DFT results

Formula	System	Theory	Remark	Ti 2p3/2 binding energy shift relative to the substrate peak [eV]
bare TiN(100)	surface Ti atom (bonded to 5 N, and to C of the adsorbate; 0.1 Å above the adsorbate-free surface's top heavy atom; one of 2 alike) beside the adsorbed product of the step ZnEt* → Zn* + Et* (earlier: ZnEt2 dissociates at its bond to Et), coverage 0.86 per nm²	RPBE ΔSCF on r2SCAN+rVV10 geometries	its lab check passed, but had no case like this; the product may have lower forms	0.28